First-principles data

With r2SCAN, we obtain for Zr₂ZnGa (P4/mmm, No. 123) a Zr 4d projected DOS at the Fermi level (states/eV per Zr atom) of 1.21, a Zn 3d projected DOS at the Fermi level (states/eV per Zn atom) of 0.012, a Ga 4s projected DOS at the Fermi level (states/eV per Ga atom) of 0.017 and a Ga 4p projected DOS at the Fermi level (states/eV per Ga atom) of 0.27. With r²SCAN+rVV10, we obtain for Bi₃AuSe₂ (P3̄m1, No. 164) a Bi 6s projected DOS at the Fermi level (states/eV per Bi atom) of 0.029, a Bi 6p projected DOS at the Fermi level (states/eV per Bi atom) of 0.51, an Au 5d projected DOS at the Fermi level (states/eV per Au atom) of 0.068 and a Se 4p projected DOS at the Fermi level (states/eV per Se atom) of 0.28. Calculations on ZrTi₃C₂S₂ (P3m1, No. 156) with r2SCAN yield a Zr 4d projected DOS at the Fermi level (states/eV per Zr atom) of 0.23, a Ti 3d projected DOS at the Fermi level (states/eV per Ti atom) of 0.42, a C 2p projected DOS at the Fermi level (states/eV per C atom) of 0.024 and a S 3p projected DOS at the Fermi level (states/eV per S atom) of 0.028. With r2SCAN, we obtain for Hf₄GaC₂Bi (P6̄m2, No. 187) a Hf 5d projected DOS at the Fermi level (states/eV per Hf atom) of 0.34, a Ga 4s projected DOS at the Fermi level (states/eV per Ga atom) of 0.021, a Ga 4p projected DOS at the Fermi level (states/eV per Ga atom) of 0.12, a C 2p projected DOS at the Fermi level (states/eV per C atom) of 0.040, a Bi 6s projected DOS at the Fermi level (states/eV per Bi atom) of 0.023 and a Bi 6p projected DOS at the Fermi level (states/eV per Bi atom) of 0.37. Calculations on Ce₄ThO₉ (I4̄, No. 82) with r²SCAN+U yield a Ce 5d projected DOS at the Fermi level (states/eV per Ce atom) of 0.049, a Ce 4f projected DOS at the Fermi level (states/eV per Ce atom) of 4.46, a Th 6d projected DOS at the Fermi level (states/eV per Th atom) of 0.023, a Th 5f projected DOS at the Fermi level (states/eV per Th atom) of 0.028 and an O 2p projected DOS at the Fermi level (states/eV per O atom) of 0.041. With r²SCAN+U, we obtain for BaFe₂AmO₅ (P4/mmm, No. 123) a Ba 5d projected DOS at the Fermi level (states/eV per Ba atom) of 0.001, a Fe 3d projected DOS at the Fermi level (states/eV per Fe atom) of 0.20, an Am 6d projected DOS at the Fermi level (states/eV per Am atom) of 0.019, an Am 5f projected DOS at the Fermi level (states/eV per Am atom) of 0.033 and an O 2p projected DOS at the Fermi level (states/eV per O atom) of 0.014. With r2SCAN, we obtain for LaAuZn₂ (Cmcm, No. 63) a La 5d projected DOS at the Fermi level (states/eV per La atom) of 1.10, a La 4f projected DOS at the Fermi level (states/eV per La atom) of 0.12, an Au 5d projected DOS at the Fermi level (states/eV per Au atom) of 0.063 and a Zn 3d projected DOS at the Fermi level (states/eV per Zn atom) of 0.009. Calculations on GaSn₄Se₆ (Cc, No. 9) with r²SCAN+rVV10 yield a Ga 4s projected DOS at the Fermi level (states/eV per Ga atom) of 0.009, a Ga 4p projected DOS at the Fermi level (states/eV per Ga atom) of 0.030, a Sn 5s projected DOS at the Fermi level (states/eV per Sn atom) of 0.095, a Sn 5p projected DOS at the Fermi level (states/eV per Sn atom) of 0.052 and a Se 4p projected DOS at the Fermi level (states/eV per Se atom) of 0.13.